DyPtSn [P-62m] was studied in r²SCAN, where its volume per atom equals 21.5 Å³ per atom.